DFT results

| Compound | Symmetry | System | Method | Remark | Result |
|---|---|---|---|---|---|
| SrAl2 | Imma | r2SCAN structure, axes a < c < b | r²SCAN + Boltzmann transport with a constant mean free path | not checked against measurements | transverse orbital magnetoresistance Δρ/ρ (averaged over three axes, with field times mean free path at 100 T nm) 2.5 %; transverse orbital magnetoresistance Δρ/ρ (averaged over three axes, with field times mean free path at 1000 T nm) 110 %; longitudinal orbital magnetoresistance Δρ/ρ (averaged over three axes, with field times mean free path at 100 T nm) 0.58 %; longitudinal orbital magnetoresistance Δρ/ρ (averaged over three axes, with field times mean free path at 1000 T nm) 12 % |
| I2 on Si-terminated hexagonal MoSi2(10-11) | - | - | detailed balance with unit sticking on r²SCAN+rVV10//rev-vdW-DF2 | the same calculation in rev-vdW-DF2 missed its lab check on binding energies; some starts fell apart, so it may be short-lived | log10 of the desorption rate constant in s⁻¹ (200 °C) 5.9; log10 of the desorption rate constant in s⁻¹ (300 °C) 7.6; log10 of the desorption rate constant in s⁻¹ (400 °C) 8.7 |
| Ru(PF3)2⁺ → PF3⁺ + Ru(PF3) (gas phase) | - | - | ωB97M-V//ωB97X-D3(BJ) | not checked against measurements | dissociation energy at 0 K 5.80 eV |
| near-surface diffusion of F deeper into Al/Rh-terminated RhAl(110) | - | 1.3 F atoms/nm², from its most stable site on the surface to that 2.15 to 4.3 Å deep | r²SCAN+rVV10 + harmonic transition-state theory on rescaled rev-vdW-DF2 geometries and vibrations | not checked against measurements; has an imaginary mode, so a lower structure may lie near | log10 of the rate constant in s⁻¹ (200 °C) -43.5; log10 of the rate constant in s⁻¹ (300 °C) -33.9; log10 of the rate constant in s⁻¹ (400 °C) -27.2 |